Calculated properties

MS2 run on RbLiHgF6 (space group P312) finished: density of states within about 0.2 eV of the Fermi level = 1.099 states/eV per atom
r2SCAN run on A15 V3Ge, -1.5% strain along [001], no Poisson relaxation finished: density of states within about 0.2 eV of the Fermi level = 1.355 states/eV per atom, energy relative to the unstrained cell = 2.134 meV/atom, uniaxial stress, positive in tension = -4.190 GPa
PBEsol+SOC run on MnCo4Ga3 (space group R-3m) finished: density of states within about 0.2 eV of the Fermi level = 0.537 states/eV per atom, largest spin moment on one atom = 3.017 μB, largest orbital moment on one atom, in size = 0.016 μB
WC run on YAl2Ga2 (space group I4/mmm) finished: density of states within about 0.2 eV of the Fermi level = 0.550 states/eV per atom
HSE06+D3(BJ) run on 1T-VSe2 (space group P-3m1), +4.5% shear strain between [1-100] and [11-20] (remark: doubtful: the cells may be in different spin or electronic states, so their differences needn't come from the stated change) finished: density of states within about 0.2 eV of the Fermi level = 0.167 states/eV per atom, spin polarisation near the Fermi level = 39.86 %, largest spin moment on one atom = 1.430 μB, energy relative to the unstrained cell = -32.19 meV/atom, shear stress = -1.116 GPa
r2SCAN run on TiIrRhSn (space group I-4m2) (remark: doubtful: the average over energy may be far from the value at the Fermi level itself, and can even change the other way) finished: density of states within about 0.2 eV of the Fermi level = 0.321 states/eV per atom, mean Fermi velocity = 2.672 10⁵ m/s
PBEsol+D3(BJ) run on ordered Ba0.5Sr0.5Cu (space group P4/mmm) finished: density of states within about 0.2 eV of the Fermi level = 0.827 states/eV per atom, mean Fermi velocity = 4.330 10⁵ m/s
PBEsol run on Sr2CoO3 (space group Immm), keeping the Ca2CoO3 lattice finished: density of states within about 0.2 eV of the Fermi level = 0.489 states/eV per atom, spin polarisation near the Fermi level = -89.07 %, largest spin moment on one atom = 0.862 μB
LDA run on LaAu5 (space group F-43m) finished: density of states within about 0.2 eV of the Fermi level = 0.472 states/eV per atom
PBEsol run on TiTa2Mo3 (space group P4/mmm) finished: density of states within about 0.2 eV of the Fermi level = 1.080 states/eV per atom, shear modulus (Hill average) = 56.15 GPa, Young's modulus (Hill average) = 155.4 GPa, elastic constant C11 = 340.2 GPa, elastic constant C12 = 156.1 GPa, elastic constant C13 = 172.3 GPa
r²SCAN+SOC run on ZrPd5Ga (space group P4/mmm) finished: density of states within about 0.2 eV of the Fermi level = 0.162 states/eV per atom
TPSS run on ScRuRhGa (space group F-43m) finished: density of states within about 0.2 eV of the Fermi level = 0.656 states/eV per atom, mean Fermi velocity = 4.285 10⁵ m/s
r2SCAN run on ZrTa5Pt2 (space group P-4m2) finished: density of states within about 0.2 eV of the Fermi level = 0.682 states/eV per atom
r²SCAN+SOC run on Hf4AuN2S (space group P-6m2) finished: density of states within about 0.2 eV of the Fermi level = 0.336 states/eV per atom
MS2 run on BaAuGe3 (space group I4mm) finished: density of states within about 0.2 eV of the Fermi level = 0.248 states/eV per atom
r2SCAN run on RbAu5 (space group P6/mmm) finished: density of states within about 0.2 eV of the Fermi level = 0.214 states/eV per atom, Drude plasma energy (mean over directions) = 5.130 eV, Drude plasma energy (in the basal plane) = 4.558 eV, Drude plasma energy (along c) = 6.115 eV, resistivity times mean free path, ρλ (mean over directions) = 19.20 10⁻¹⁶ Ω m², resistivity times mean free path, ρλ (in the basal plane) = 23.03 10⁻¹⁶ Ω m²
HSE06 run on TaWGeSi3 (space group P4mm), +1.6% biaxial strain in the (100) plane, other dimensions held finished: density of states within about 0.2 eV of the Fermi level = 0.193 states/eV per atom, energy relative to the unstrained cell = 10.88 meV/atom, mean in-plane stress, positive in tension = 7.367 GPa
PBEsol run on W2Ge (space group P-3m1) finished: density of states within about 0.2 eV of the Fermi level = 0.551 states/eV per atom, mean Fermi velocity = 5.677 10⁵ m/s, Drude plasma energy (mean over directions) = 6.235 eV, Drude plasma energy (in the basal plane) = 5.264 eV, Drude plasma energy (along c) = 7.823 eV, resistivity times mean free path, ρλ (mean over directions) = 9.356 10⁻¹⁶ Ω m²
optPBE-vdW run on ordered PtSe1.5Te0.5 (space group P3m1), +2% [1-100] uniaxial strain finished: density of states within about 0.2 eV of the Fermi level = 0.316 states/eV per atom, energy relative to the unstrained cell = 2.822 meV/atom, uniaxial stress, positive in tension = 2.018 GPa
optPBE-vdW run on Hf5Pt3 (space group P-4m2), +3% [001] uniaxial strain finished: density of states within about 0.2 eV of the Fermi level = 0.756 states/eV per atom, energy relative to the unstrained cell = 13.35 meV/atom, uniaxial stress, positive in tension = 7.179 GPa
LDA run on TiNbGaC (space group P63mc) finished: density of states within about 0.2 eV of the Fermi level = 0.291 states/eV per atom
HSE06 run on NbW (space group Cmmm), at 10 GPa finished: density of states within about 0.2 eV of the Fermi level = 0.554 states/eV per atom, mean Fermi velocity = 8.282 10⁵ m/s
r²SCAN-L run on BaCaAgAu2 (space group I-4m2) finished: density of states within about 0.2 eV of the Fermi level = 0.466 states/eV per atom
LDA run on InGa4P2Sb3 (space group R3m), at 2 GPa finished: density of states within about 0.2 eV of the Fermi level = 0.033 states/eV per atom